Simulation summary

Mg2LaScMn4Al2 (C222); GGA-PBEsol; ΔE_mix vs. I-4m2 MgLaMn2Al and I-4m2 MgScMn2Al: 13.16 meV/atom; Hill-averaged Poisson ratio: 0.316; speed of sound (longitudinal, polycrystalline): 5.220 km s⁻¹; polycrystalline transverse sound velocity: 2.707 km s⁻¹; Θ_D (elastic): 346.5 K